First-principles data

With PBEsol, we obtain for the band of the C-H stretch of CH2 bonded to two C (mixed with the symmetric C-H stretch of CH2 bonded to two C; one mode per cell) at the reacting site after the step O-H* + Ir(EtCp)(cod) → O-Ir(cod)* + EtCpH (cod = 1,5-cyclooctadiene) on α-cristobalite SiO2(101) with 4.9 single silanols per nm² (1.6 nm² cell) (remark: another conformer than in r2SCAN+rVV10; the product may have lower forms) an average length of the bonds undergoing the stretching vibration of 1.109 Å.